First-principles data

Formula & Symmetry & Case & Method & Remark & Relative energy vs. P1 ordering [meV per atom] \\
\hline
ScInSiGeO7 & C2 & C2 order with 100% unlike pairs & r2SCAN0 & doubtful: it includes the strain energy of another functional's geometry & 0.760 \\
InGaSb2 & Cm, No. 8 & Cm order & MACE-MPA-0 (machine-learned potential) & - & 6.500 \\